First-principles data

1. MoTeSe in Pm: r2SCAN+rVV10 net magnetic moment 0.00 μB/atom
2. Hg2SO4 in P2/c: r2SCAN+rVV10 net magnetic moment 0.00 μB/atom
3. ordered ScGa0.5Al2.5 in P4/mmm: r2SCAN+rVV10 net magnetic moment 0.00 μB/atom
4. PdGe2O6 in P42/mnm: r²SCAN net magnetic moment 0.00 μB/atom
5. Ti3Sn2O10 in Pbcn: r²SCAN net magnetic moment 0.00 μB/atom
6. beta1-Cu3Al: r²SCAN net magnetic moment 0.00 μB/atom
7. Cs2HfGe2O6 in R-3m: r2SCAN+rVV10 net magnetic moment 0.00 μB/atom
8. LiCu2Sn in P63/mmc: r²SCAN net magnetic moment 0.00 μB/atom
9. WRe2C in P3m1: r²SCAN net magnetic moment 0.00 μB/atom
10. RuZn5 in Immm: r²SCAN net magnetic moment 0.00 μB/atom
11. SrAl3 in Cmcm: r²SCAN net magnetic moment 0.00 μB/atom
12. Li3Cu12Si4 in I-43d: r²SCAN net magnetic moment 0.00 μB/atom
13. TiTaRe2 in P3m1: r²SCAN net magnetic moment 0.00 μB/atom
14. HgIn2O2IBr2 in P-1: r2SCAN+rVV10 net magnetic moment 0.00 μB/atom
15. Pb3HfSn2O9 in P-3: r2SCAN+rVV10 net magnetic moment 0.00 μB/atom
16. HgZn3 in Pnma: r²SCAN net magnetic moment 0.00 μB/atom